First-principles data

crystal & system & method & remark & optical permittivity along a & optical permittivity along b & optical permittivity along c \\
\hline
(001)-oriented SrTiO3/SrHfO3 perovskite superlattice & 2 and 2 cation planes in turn, stress-free, space group Pmc21, pseudocubic axes a ≤ b & DFT-PBEsol & the same calculation in PBEsol on the r2SCAN+rVV10 structure missed its lab check & 4.93 & 4.93 & 5.08 \\
perovskite polymorph of LaLuO3 & (110) film at -2% biaxial strain, space group Pnma, pseudocubic axes a ≤ b & DFT-PBEsol & the same calculation in PBEsol on the r2SCAN+rVV10 structure missed its lab check & 4.74 & 4.74 & 4.50 \\